Calculated properties

transition-state theory on optB88-vdW//r2SCAN+rVV10 (no better than guessing on published processes) run on TiN(100) (bare) versus OH-terminated a-SiO2 at 4.1 per nm², initial uptake of RuO4 after the inhibitor pyridine (100 Pa; a full layer wherever it stays), P_prec = 10 Pa (remark: r2SCAN+rVV10 missed its lab check on sticking probabilities; first steps on ideal surfaces, not a film's selectivity; one patch of a glass that a learned potential made; the limits are for a further step that takes 1 s or no time; the slab has a lower form; this approach missed its lab check on selectivity; uptake on TiN(100) may be too high) finished: lower bound of log10 of the TiN(100)-to-SiO2 uptake-rate ratio at 150 °C = 10.1, lower bound of log10 of the TiN(100)-to-SiO2 uptake-rate ratio at 250 °C = 9.0, lower bound of log10 of the TiN(100)-to-SiO2 uptake-rate ratio at 350 °C = 8.2, log10(r_TiN(100)/r_SiO2) upper bound (150 °C) = 22.2, log10(r_TiN(100)/r_SiO2) upper bound (250 °C) = 21.1, log10(r_TiN(100)/r_SiO2) upper bound (350 °C) = 20.3